We ran r2SCAN+rVV10 on a neutral Sn atom on Ga's site in bare GaAs(111)B-(2×2) (1.66 nm² supercell) and found that its avg. Sn-host bond length (Sn in atomic layer 2) is 2.63 Å, its mean length of the Sn atom's bonds to the host in the fourth atomic layer is 2.60 Å and its average Sn–host bond length for Sn in the sixth atomic layer is 2.60 Å.

When a neutral Sn atom on Al's site in bare AlN(112̄0) (cell area 1.07 nm²) is calculated with r2SCAN+rVV10 (remark: the reference has a trapped carrier, so it depends on that one's depth), the mean length of the Sn atom's bonds to the host (in the top atomic layer) is 2.10 Å, the mean length of the Sn atom's bonds to the host (in the second atomic layer) is 2.06 Å, the mean length of the Sn atom's bonds to the host (in the third atomic layer) is 2.05 Å, the mean length of the Sn atom's bonds to the host (in the fourth atomic layer) is 2.04 Å and the mean length of the Sn atom's bonds to the host (in the fifth atomic layer) is 2.04 Å.